First-principles data

r2SCAN gives Zr2NiPtSn2 in Pm an effective hole mass parallel to b of 0.75 m0, an effective mass of holes at 2° to the a-axis of 0.97 m0 and an effective mass of holes at 2° to the ab-plane normal of 4.0 m0.